DFT results

* Si-I, gallium-nickel pair (Ga_Si–Ni_i), charge 0, spin 1/2, about Cs symmetry, nucleus: Si with 4 Si at 2.34 to 2.46 Å and 1 Ni at 2.36 Å, 2.36 Å from the atom with the most spin, mean of 2 alike: HSE06 (remark: the isotropic part lacks core polarization) ²⁹Si A-tensor principal component of least magnitude 13.7 MHz, ²⁹Si hyperfine parameter A_2 (principal values ordered by magnitude) 15.4 MHz, ²⁹Si A-tensor eigenvalue of greatest magnitude 18.6 MHz